DFT results

HfO2 [Pca21], Y on Hf's site next to a vacancy of O, charge 0, spin 1/2, on the O site with 3 Hf at a mean 2.10 Å, about C1 symmetry, nucleus: Hf with 7 O at 2.04 to 2.26 Å, 3.51 Å from the atom with the most spin / DD-PBE0 on HSE06 geometries (remark: the electron may be partly the host's own) / spin density integrated over the atom's Voronoi cell 0.005 electrons